When MgCdCl4 in C2/m is calculated with PBE+D3 (remark: doubtful), the hole effective mass (harmonic mean over directions) is 1.453 mₑ.
We ran r2SCAN on InGaSeS in Pm (m/n superlattice, m = 3, n = 3) and found that its hole effective mass (harmonic mean over directions) is 0.450 mₑ.
We ran PBEsol on LaBiTe2F2 in P3m1 (m/n superlattice, m = 2, n = 2) and found that its hole effective mass (harmonic mean over directions) is 0.822 mₑ.
We ran PBEsol on Mg2ZnCdHg2Te6 in Pmn21 (2 + 2 superlattice) and found that its hole effective mass (harmonic mean over directions) is 0.167 mₑ.
We ran PBEsol on SiGeO4 in Pmma (m/n superlattice, m = 2, n = 2) (remark: doubtful) and found that its hole effective mass (harmonic mean over directions) is 2.009 mₑ.
We ran LDA on K4Cl2IBr in P2/c (m/n superlattice, m = 2, n = 2) (remark: doubtful) and found that its hole effective mass (harmonic mean over directions) is 1.661 mₑ.
We ran PBE on GeSi3 in P3m1 and found that its hole effective mass (harmonic mean over directions) is 0.194 mₑ.
We ran PBEsol+D3 on Al3P2As in Cm and found that its hole effective mass (harmonic mean over directions) is 0.363 mₑ.